First-principles data

r2SCAN+rVV10 run on AgIn10Se16 [P-4m2], no spin finished: volume = 26.4 Å³/atom
r2SCAN meta-GGA run on monoclinic TlSbO2 [C2/c] finished: volume = 21.3 Å³/atom
r2SCAN+rVV10 run on Be2Se3 [Pnma], no spin finished: volume = 19.4 Å³/atom
HSE06+D3 run on trigonal PdMo13S26 [P-3] finished: volume = 17.0 Å³/atom